DFT results

Compound, Symmetry, Case, expt., Theory, Remark, Calculated E_g [eV]
Ca4Cd3HgGe4, I-42m, -, -, DFT-LDA, -, 0.0
SrCo₂Sb₂, I4/mmm, -, -, GGA-PBEsol, -, 0.0
Cs2AgAuCl6, I4/mmm, -, -, HSE, doubtful: two programs disagree under PBEsol, 1.8
BeZnS₂, Pna2₁, -, -, DFT-LDA, -, 3.3
YMn₂Si, R3m, -, -, HSE, -, 0.0
Cs₄LiAg₃Ti₂Te₈, C2, -, -, HSE, -, 1.7
Y₅RuAg₄, P4/mmm, -, -, r²SCAN, -, 0.0
BaCuGa₂(0 0 1), Cmcm, 7.1 Å film, -, HSE, -, 0.0
NiCu₃(112̄0), P6̄m2, 3.7 Å film, "bulk Cu0.75Ni0.25 (alloy, Fm-3m): band gap 0 eV (metallic, no gap)", HSE, -, 0.0
Cd5HgS3Te3, Cm, -, -, HSE, -, 1.1
CrGaS₃, Cmc2₁, -, -, HSE, -, 2.0
Fe₂Pd₃Pt₃, Fmmm, -, -, PBEsol+DMFT, not the ground state, 0.0
rock-salt ScSe, Fm-3m, "(110) surface, 3.8 Å film", -, HISS, -, 0.0
TaBSe, R3̄m, -, -, DFT-LDA, -, 0.0
CrAs₂(1 0 0), C2/m, 11.5 Å film, -, GGA-PBEsol, doubtful, 0.0
CaPt2In, P63/mmc, "(10-10) surface, 3.9 Å film", -, HSE, -, 0.0
InGaNSb(1 0 0), Pmn2₁, 9.6 Å film, -, HISS, -, 1.2
KAuCl₂(112̄0), P6₃/mmc, 12.4 Å film, -, WC, -, 3.6
ordered Cd₀.₂₅Hg₀.₂₅Zn₀.₅Se, Cm, -, -, HSE, -, 1.1
CsK2OCl, P4/mbm, -, -, SCAN0, -, 2.8
Na₂LiPSe₄, I4̄, -, -, OFR2, -, 1.6
ordered Mg₀.₅Cd₀.₅TiN₂, Pc, -, -, DD-RSH-CAM, -, 3.7
ZrTiN, C2/m, "(010) surface, 7.9 Å film", -, HSEsol, -, 0.0
RbK4F5, -, "(110) film, about 11 Å thick ({321} on the underlying cubic axes), with Cs for the outermost K", -, HISS, -, 6.7
Ca₄HfPtO₈, P2/m, -, -, GGA-PBEsol, -, 1.3
ordered Mg₂.₅Zn₀.₅Ga₂, P4/mmm, -, -, GGA-PBEsol, -, 0.0
LiScPdSn, F-43m, "(110) surface, 11.4 Å film", -, WC, -, 0.0
orthorhombic Ti₃Sn(0 1 0), -, 5.2 Å film, -, GGA-PBEsol, -, 0.0
NaLiTiTeO₆, R3, -, -, PBE0, -, 5.4
GeCr₂VSeS₅, P1, -, -, GGA-PBEsol, -, 0.0
AlBSb₂, I4̄2d, -, -, HSEsol, -, 0.6
TiNb₂Ga₂, -, "(100)-oriented film, about 14 Å thick (on the ordered crystal's own axes), with Ge for the outermost Ga", -, HSE, -, 0.0